{"compound": "RhZn3", "space_group": "P63/mmc, no. 194", "method": "r²SCAN", "avg. Bader charge (Rh) [e]": -0.71, "avg. Bader charge (Zn) [e]": 0.24}
{"compound": "Co7Sb2O12", "space_group": "C2, no. 5", "method": "r²SCAN+U", "avg. Bader charge (Co) [e]": 1.38, "avg. Bader charge (Sb) [e]": 3.00, "avg. Bader charge (O) [e]": -1.30}
{"compound": "La4YMg5", "space_group": "P4/mmm, no. 123", "method": "r²SCAN", "avg. Bader charge (La) [e]": 0.63, "avg. Bader charge (Y) [e]": 0.95, "avg. Bader charge (Mg) [e]": -0.70}
{"compound": "C6H4N6O8Pb3", "space_group": "C2/c", "method": "r²SCAN+rVV10", "avg. Bader charge (Pb) [e]": 1.45, "avg. Bader charge (C) [e]": 1.93, "avg. Bader charge (O) [e]": -1.27, "avg. Bader charge (N) [e]": -1.34, "avg. Bader charge (H) [e]": 0.57}
{"compound": "AgAu5", "space_group": "P-62m, no. 189", "method": "r²SCAN", "avg. Bader charge (Ag) [e]": 0.30, "avg. Bader charge (Au) [e]": -0.06}
{"compound": "IrAgZn2", "space_group": "Fm-3m, no. 225", "method": "r²SCAN", "avg. Bader charge (Ir) [e]": -0.96, "avg. Bader charge (Ag) [e]": -0.06, "avg. Bader charge (Zn) [e]": 0.51}
{"compound": "B2S2O9", "space_group": "C2, no. 5", "method": "r²SCAN+rVV10", "avg. Bader charge (B) [e]": 2.46, "avg. Bader charge (S) [e]": 4.07, "avg. Bader charge (O) [e]": -1.45}
{"compound": "LaPd4Sn12", "space_group": "Im-3, no. 204", "method": "r²SCAN", "avg. Bader charge (La) [e]": 1.49, "avg. Bader charge (Pd) [e]": -0.87, "avg. Bader charge (Sn) [e]": 0.17}
{"compound": "Sr3AsI3", "space_group": "P21/m, no. 11", "method": "r²SCAN+rVV10", "avg. Bader charge (Sr) [e]": 1.48, "avg. Bader charge (As) [e]": -2.03, "avg. Bader charge (I) [e]": -0.80}
{"compound": "KFe(CO3)2", "space_group": "R-3, no. 148", "method": "r²SCAN+U", "avg. Bader charge (K) [e]": 0.89, "avg. Bader charge (Fe) [e]": 2.04, "avg. Bader charge (C) [e]": 2.39, "avg. Bader charge (O) [e]": -1.28}
{"compound": "MgCu2-type ErAl2", "method": "r²SCAN", "avg. Bader charge (Er) [e]": 1.27, "avg. Bader charge (Al) [e]": -0.64}
{"compound": "ScMnFe", "space_group": "Imma, no. 74", "method": "r²SCAN", "avg. Bader charge (Sc) [e]": 1.44, "avg. Bader charge (Mn) [e]": -0.54, "avg. Bader charge (Fe) [e]": -0.90}
{"compound": "CeYS3", "space_group": "Pnma", "method": "r²SCAN", "avg. Bader charge (Ce) [e]": 1.88, "avg. Bader charge (Y) [e]": 2.03, "avg. Bader charge (S) [e]": -1.31}
{"compound": "SnH3F9", "space_group": "Cc, no. 9", "method": "r²SCAN+rVV10", "avg. Bader charge (Sn) [e]": 2.85, "avg. Bader charge (H) [e]": 0.76, "avg. Bader charge (F) [e]": -0.57}
{"compound": "Ra2LaPaO6", "space_group": "C2/m, no. 12", "method": "r²SCAN", "avg. Bader charge (Ra) [e]": 1.61, "avg. Bader charge (La) [e]": 2.11, "avg. Bader charge (Pa) [e]": 2.89, "avg. Bader charge (O) [e]": -1.37}
{"compound": "Sn3PS4Cl3", "space_group": "R3, no. 146", "method": "r²SCAN+rVV10", "avg. Bader charge (Sn) [e]": 1.23, "avg. Bader charge (P) [e]": 1.62, "avg. Bader charge (S) [e]": -0.82, "avg. Bader charge (Cl) [e]": -0.67}
{"compound": "(NH4)2MnF6", "space_group": "P63mc, no. 186", "method": "r²SCAN+U+rVV10", "avg. Bader charge (N) [e]": -1.13, "avg. Bader charge (H) [e]": 0.51, "avg. Bader charge (Mn) [e]": 2.26, "avg. Bader charge (F) [e]": -0.68}
{"compound": "Fe2Pd7Pt2", "space_group": "P-1", "method": "r²SCAN", "avg. Bader charge (Fe) [e]": 0.89, "avg. Bader charge (Pd) [e]": -0.12, "avg. Bader charge (Pt) [e]": -0.48}
{"compound": "Y3Pd3Cu2", "space_group": "Cmcm", "method": "r²SCAN", "avg. Bader charge (Y) [e]": 1.68, "avg. Bader charge (Pd) [e]": -1.29, "avg. Bader charge (Cu) [e]": -0.59}
{"compound": "YPtSi3", "space_group": "I4mm, no. 107", "method": "r²SCAN", "avg. Bader charge (Y) [e]": 1.78, "avg. Bader charge (Pt) [e]": -2.32, "avg. Bader charge (Si) [e]": 0.18}
{"compound": "WCrRhIr", "space_group": "Pmmm, no. 47", "method": "r²SCAN", "avg. Bader charge (W) [e]": 0.83, "avg. Bader charge (Cr) [e]": 0.85, "avg. Bader charge (Rh) [e]": -0.62, "avg. Bader charge (Ir) [e]": -1.05}
{"compound": "BaRhIrGe2", "space_group": "I-4m2", "method": "r²SCAN", "avg. Bader charge (Ba) [e]": 1.32, "avg. Bader charge (Rh) [e]": -0.48, "avg. Bader charge (Ir) [e]": -0.85, "avg. Bader charge (Ge) [e]": 0.00}
{"compound": "ZrNiPt2", "space_group": "P4/mmm, no. 123", "method": "r²SCAN", "avg. Bader charge (Zr) [e]": 1.87, "avg. Bader charge (Ni) [e]": -0.05, "avg. Bader charge (Pt) [e]": -0.91}
{"compound": "Zr4AuC2As", "space_group": "P-6m2", "method": "r²SCAN", "avg. Bader charge (Zr) [e]": 1.78, "avg. Bader charge (Au) [e]": -1.38, "avg. Bader charge (C) [e]": -2.16, "avg. Bader charge (As) [e]": -1.42}